Computed values

An O vacancy holding one H (charge 0; as H on metal; the missing O was bonded to 2 In, 1 Ga and 1 Zn; nearest metals In at 1.9 Å, Zn at 2.0 Å, Ga at 2.6 Å, In at 2.6 Å and Zn at 3.0 Å) in a-InGaZnO (In:Ga:Zn = 1:3:6) was studied in HSE06 on r2SCAN geometries (remark: not checked against measurements; a learned potential made the glass; this form is never the stable one in HSE06), where its second-moment width √M2 of the full In, Ga and H ESR hyperfine envelope equals 109.0 mT, its standard deviation of the complete electron paramagnetic resonance line shape from hyperfine coupling to all indium, gallium and hydrogen nuclei but the single largest contributor equals 17.2 mT and its participation ratio P of the spin distribution (~150-atom cell, whole cell = 1) equals 0.032.

A Ga atom (bonded to 4 O; 3.57 Å from the defect) at an O vacancy holding one H (charge +1; as H on metal; the missing O was bonded to 2 Ga and 2 Zn; nearest metals Zn at 1.8 Å, Zn at 2.0 Å, Ga at 2.5 Å, Zn at 3.0 Å and Ga at 3.0 Å) in amorphous Ga-Zn-O with Ga:Zn = 1:1 was studied in HSE06 on r2SCAN geometries (remark: such values missed their lab check; a learned potential made the glass), where its C_Q (e²qQ/h) of ⁷¹Ga equals -13.9 MHz.

Within RPBE ΔSCF on r2SCAN+rVV10 geometries, an F atom (bonded to C; one of 3 alike) of intact adsorbed CF3COOH on bare (110) face of NiAl (θ = 1.08 nm⁻²) (remark: its lab check passed, but had no case like this) is found to have a F 1s binding energy (referenced to the Fermi level, calibrated to one measured line) of 687.43 eV.

Within RPBE, L12 Mg3In [No. 221] (remark: not checked against measurements) is found to have a spin-summed Fermi surface area of 33.5 Å⁻², an average Fermi velocity of 11.8 ×10⁵ m/s and a g(EF), electronic density of states per atom at the Fermi level of 0.428 states/(eV atom).

Within RPBE on r2SCAN+rVV10 geometries, one K atom on defect-free freestanding single-layer InSe (remark: not checked against measurements) is found to have a penetration barrier through the sheet from the landing site of 2.92 eV.

Within RPBE//rev-vdW-DF2, the reaction MoCp(CO)(NO)* → MoCp(CO)* + NO* on Mo(111) (remark: the saddle has no imaginary mode on a rigid slab) is found to have an activation barrier relative to the adsorbed reactant of 0.61 eV.

Ti3B4 [No. 71] ((001) single crystal, transport along [100], fully diffuse surface scattering (p = 0)) was studied in r2SCAN + a Boltzmann size-effect model (remark: not checked against measurements; its bulk resistivity comes from a calculation that missed its lab check), where its resistivity at 295 K for a film thickness of 5 nm equals 13.4 uOhm cm, its resistivity at 295 K for a film thickness of 10 nm equals 10.9 uOhm cm and its resistivity at 295 K for a film thickness of 20 nm equals 9.46 uOhm cm.

Within hybrid DFT (HSE06), interstitial H in amorphous In-Ga-Zn oxide (In:Ga:Zn = 5:1:3) (168-atom sample no. 6, Fermi level at the conduction band minimum, against ½H2) (remark: a learned potential made the glass; not checked against measurements) is found to have a formation energy at the most stable site in charge state +1 of -1.39 eV, an E_form at the most stable site (q = -1, hydride only for q = -1) of 1.04 eV and a formation energy at the energetically preferred site for a hydroxyl beside a pair of trapped electrons, net charge -1 of 0.33 eV.

Within r2SCAN+rVV10 with PBEsol's Born charges and ε∞, perovskite BaTiO3 ((111) film at +2% biaxial strain, space group Cm, pseudocubic axes a ≤ b ≤ c, single domain at 0 K and fixed strain) (remark: this method missed its lab check; the cell is polar, so this may be a frozen ferroelectric's response) is found to have a min. principal dielectric constant (static) of 20.9, a principal static dielectric constant ε2 (ε1 ≤ ε2 ≤ ε3) of 37.4 and a largest principal static dielectric constant of 41.7.

the gas-phase ion-pair formation e⁻ + OsO → Os⁺ + O⁻ + e⁻ was studied in ωB97M-V//ωB97X-D3(BJ) (remark: not checked against measurements; a ground state's spin is unsure; spin-contaminated; lacks the spin-orbit correction), where its minimum energy thermochemically required for the reaction at 0 K equals 11.78 eV.

CHNH2(ads) on the mixed Ni–Si termination of NiSi(010) (unit cell edges b < a < c) was studied in rev-vdW-DF2 (remark: this method missed its lab check), where its formation energy relative to CH4(g), NH3(g) and H2(g) equals 0.41 eV.

Within ωB97M-V//ωB97X-D3(BJ), the homogeneous gas-phase protolytic reaction between Zn(C2H5)2 and HCl producing Zn(C2H5)Cl and C2H6 is found to have an Eckart tunneling correction factor for the highest transition state at 100 °C of 1.8, an Eckart tunneling correction factor for the highest transition state at 200 °C of 1.4, an Eckart tunneling correction factor for the highest transition state at 300 °C of 1.3 and an Eckart tunneling correction factor for the highest transition state at 400 °C of 1.2.

gaseous hmds (name: bis(trimethylsilyl)aminyl radical) was studied in binary-encounter-Bethe (BEB) theory on Hartree-Fock orbitals with an ωB97M-V threshold (remark: not checked against measurements), where its total EI cross section (10 eV) equals 0.114 Å², its total EI cross section (12 eV) equals 0.458 Å², its total EI cross section (15 eV) equals 2.22 Å², its total EI cross section (20 eV) equals 8.14 Å², its total EI cross section (30 eV) equals 16.6 Å² and its total EI cross section (50 eV) equals 23.5 Å².

The reaction P (adatom) + Si (top layer) → P (top layer) + Si (adatom) (incorporation of an adatom) on clean Si(001)-2×1 at an in-plane strain of +3.0% (A = 2.51 nm² per surface cell) was studied in r2SCAN+rVV10 (remark: a bare dimer is flat rather than buckled in some state; on this stretched face a flat dimer may be lower), where its bond length averaged over the P adatom's bonds to the host lattice equals 2.29 Å.

Within harmonic transition-state theory on optB88-vdW//rev-vdW-DF2, the elementary step CH3CHO* + O* → CH2CHO* + OH* on Ru(0001) (remark: the same calculation in rev-vdW-DF2 missed its lab check on barriers) is found to have a log10 k_fwd (s⁻¹ per site, unit coverages) at 200 °C of 1.8, a log10 k_fwd (s⁻¹ per site, unit coverages) at 300 °C of 3.8, a log10 k_fwd (s⁻¹ per site, unit coverages) at 400 °C of 5.3 and a log10(k_rev/s⁻¹) at 300 °C, per site at unit coverages of 6.3.

The band of the bend of SiH bonded to Cl and two Si (the lower in wavenumber of 2 such; one mode per cell) at the reacting site before the step Cl* + H* → HCl(g) (with both atoms from the first of two neighbouring top atoms that aren't dimerised (SiH-Cl and GeH-H); each site atom also has an outer H) on otherwise H-covered Si(001)-2×1 (2.4 nm² cell) was studied in DFT-PBEsol (remark: not checked against measurements; rough, from few k-points), where its IR intensity per cell summed over both in-plane directions equals 640 km/mol.

An O atom (bonded to 3 Ga; 3.23 Å from the defect) at interstitial H (charge -1; as a hydroxyl; nearest metals Zn at 2.4 Å, Zn at 2.5 Å, Zn at 2.8 Å, In at 2.9 Å and Ga at 2.9 Å) in a-InGaZnO (In:Ga:Zn = 1:3:2) was studied in LAK on r2SCAN geometries (remark: such values missed their lab check; a learned potential made the glass; metals trap two of the electrons, and in HSE06 such forms are almost never as stable as charge +1), where its ¹⁷O quadrupolar coupling constant C_Q equals 5.38 MHz.

Within detailed balance with unit sticking on rev-vdW-DF2, C2H4 adsorbed on Si-terminated CoSi2(111) (remark: this method missed its lab check on binding energies) is found to have a log10 k_des (s⁻¹) at 200 °C of 9.4, a log10 k_des (s⁻¹) at 300 °C of 10.7 and a log10 k_des (s⁻¹) at 400 °C of 11.6.

A Hf atom (bonded to 4 Cl, and to 2 O of the surface) of intact adsorbed HfCl4 on amorphous SiO2 bearing 4.1 silicon-bound CH3 groups per square nanometer (θ = 0.69 nm⁻²) was studied in r2SCAN on r2SCAN+rVV10 geometries (remark: one small patch, and a learned potential made the glass; at best metastable, as a reacted form is lower), where its Bader atomic charge q(Hf) in the electronic ground state equals 2.43 e, its final-state Bader charge of Hf, including the core-hole charge equals 2.44 e and its Bader electrons gained by the adsorbate upon core-hole creation (overestimates the charge transfer) equals 0.15.

Within r2SCAN-D4//ωB97X-D3(BJ), the gas-phase ion-pair formation e⁻ + AlMeCl → AlCl⁺ + CH3⁻ + e⁻ (remark: not checked against measurements) is found to have a minimum energy thermochemically required for the reaction at 0 K of 10.70 eV.

Within rev-vdW-DF2, a single Zn_Ir defect on a site 0.7 Å under the stepped (211) surface of Ir (remark: this method missed its lab check on pure metals) is found to have a Zn_Ir defect formation energy with chemical potentials from solid Zn and solid Ir of -0.90 eV and an energy of segregation from the corresponding site 4.6 Å deep to this site (negative if favorable) of -1.02 eV.

the fragmentation of adsorbed RuO3(OH) into RuO3 and OH adspecies on Al-terminated RuAl(100) was studied in r2SCAN+rVV10//rev-vdW-DF2 (remark: the same calculation in rev-vdW-DF2 missed its lab check), where its activation barrier relative to the adsorbed reactant equals 0.48 eV.

Chlorine substituting for nitrogen (Cl_N) in wurtzite GaN [No. 186] (defect charge +2, conc. 1E20 cm-3, w/o free-carrier scattering, directional avg.) was studied in r2SCAN + T-matrix and Boltzmann transport (remark: this method missed its lab check on dopants that give free carriers; the defect's scattering is probably a little low), where its lattice thermal conductivity κL at 300 K including only the force-constant perturbation of the defect equals 126 W/m-K.

rocksalt GaN co-doped with 8.33% Mg on the cation sublattice and 8.33% O on the anion sublattice (relaxed lattice parameters and positions (zero stress), one Ga44Mg4N44O4 SQS, no configurational averaging) was studied in r2SCAN+rVV10, where its Bader charge of Ga (average) equals 1.76 e, its Bader charge of Mg (average) equals 1.73 e, its Bader charge of N (average) equals -1.78 e and its Bader charge of O (average) equals -1.50 e.

Within scalar-relativistic MP2, a two-atom system of uncharged As and Tl in free space (lowest state found, referenced to the free atoms) (remark: not checked against measurements) is found to have an interaction energy ΔE_int at 0.9 Å of 362.6 eV and an interaction energy ΔE_int at 1 Å of 223.3 eV.

the aqueous equilibrium [Ni(NH3)5(H2O)]²⁺ + NH3 ⇌ [Ni(NH3)6]²⁺ + H2O was studied in ωB97M-V/SMD//B3LYP-D4 with 12 explicit outer waters (remark: this method missed its lab check; the method's mean absolute error on like measurements is 1.8 log units), where its log10 K_assoc at T = 25 °C equals 1.0 and its standard Gibbs energy of reaction (ΔrG°) at 25 °C equals -5.5 kJ mol⁻¹.

Within ωB97M-V/SMD//B3LYP-D4, the process CH3C(O)OOH + SiHF(SiH3)2 → CH3COOH + SiHF(SiH3)(OSiH3) in the aqueous phase (1 M in pure H2O, no dissociation, no explicit solvent waters) (remark: checked against only a few measurements) is found to have a free energy of reaction ΔGr (T = 25 °C) of -530.9 kJ mol⁻¹ and an electronic energy difference ΔEel (products minus reactants) of -539.5 kJ mol⁻¹.

loss of one H atom from adsorbed CH3 to the surface, forming CH2* and H*, on Si-terminated TiSi2 (C54) (111) was studied in optB88-vdW//rev-vdW-DF2 (remark: the same calculation in rev-vdW-DF2 missed its lab check), where its activation barrier relative to the adsorbed reactant equals 0.91 eV.

Within B2GP-PLYP-D3(BJ)//ωB97X-D3(BJ), the gas-phase dissociative ionization e⁻ + ZnMe(dmp) → ZnMe + dmp⁺ (rearranged) + 2 e⁻ (dmp: 3-dimethylaminopropyl) (remark: not checked against measurements) is found to have a minimum energy thermochemically required for the reaction at 0 K of 8.22 eV.

Within PBEsol on r2SCAN+rVV10 geometries, a short-circuited Hf(0001)/wurtzite AlN(0001)/Hf(0001) capacitor (8 cation planes thick, hcp Hf strained to fit the film, single domain) (remark: not checked against measurements; an interface reacted) is found to have an Ez in the film (+z along the out-of-plane polarization) of 2.3 MV/cm.

Within hybrid DFT (HSE06), LuNiSi2 [No. 63] (r2SCAN-relaxed structure, a < c < b) is found to have a specific Sharvin conductance, (111) plane of 0.549 ×10¹⁵ S/m².

The vacancy–boron complex (V_C–B_C) in 4H-SiC (4H polytype, charge 0, spin 1/2, on the quasi-cubic site of C and the quasi-cubic site of C, about C1 symmetry, nucleus: Si with 2 C at 1.87 Å and 1 B at 1.92 Å, 3.23 Å from the atom with the most spin) was studied in PBEsol on HSE06 geometries, where its spin-up minus spin-down electron count in the atom's Voronoi cell equals 0.104 electrons.